Calculated properties

formula & space group & system & method & remark & surface energy per unit area [J/m2] & experimental value \\
\hline
TiSi & Cmmm & (010) surface, 8.4 Å film & GGA-PBE & - & 1.17 & - \\
TaNbO$_{5}$ & P2$_{1}$/m, #11 & (010) facet, t$_{film}$ = 5.7 Å & CHGNet 0.3.0+D3(BJ) (machine-learned potential) & - & 0.66 & - \\
MgO & Fm-3m & (001) surface, 10.5 Å film & WC & doubtful: it includes the strain energy of another functional's geometry & 0.98 & surface energy = 1.15 J/m² (rock-salt, (001) face) \\
Cu$_{2}$Zn & I4/mmm, #139 & (100) facet, t$_{film}$ = 6.6 Å & GGA-PBEsol & - & 1.70 & - \\